Q: What does DFT-HSE06 give for a peroxide center from intrinsic hole trapping (q = +2) in amorphous indium-gallium-zinc oxide with a metal atom ratio of 10:1:1 (residing within a few Å of an O atom with states at the top of the valence band, original first shell: 1 Zn at 1.99 Å, 2 In at 2.00 and 2.05 Å) (remark: a learned potential made the glass; not checked against measurements, and a related check on crystals missed; a single hole may be bound too weakly; one site in one model; includes a lasting rearrangement of the glass; a lower form of another sort isn't counted)?
A: The E_c − ε(+2/+1) is 0.90 eV and the ε(+2/+1) − E_v is 1.21 eV.

Task: estimate the optB88-vdW//r2SCAN+rVV10 result for an inhibitor layer of pyridine (bound by pyridine → C5H4N* + ½ H2) on clean W(110) surface (A = 1.48 nm² per cell) (remark: r2SCAN+rVV10 missed its lab check on layers' densities and losses).
Answer: maximum coverage before sites run out or added molecules gain over 2.0 eV less than the first 4.7 molecules per nm²